C₈H₁₀N₂O₄ [P-1] / r2SCAN+rVV10 / electron effective mass at 3° from the c axis 3.3 mₑ / electron m* at 4° relative to the a axis 6.3 mₑ / effective electron mass at 4° to the b* axis 22 mₑ